Simulation summary

crystal; symmetry; case; method; mean binding energy of lithium atoms in the host's interstices [eV]; mean lithium intercalation potential [V]; volumetric swelling on lithium uptake [%]; lithium atoms accommodated per host formula unit; energy above the convex hull of competing phases when fully loaded with lithium [meV per atom]
NiV2O6 (nickel vanadium oxide); C2/m; element: Li; r²SCAN+U; 2.50; 2.50; 8.8; 2; 108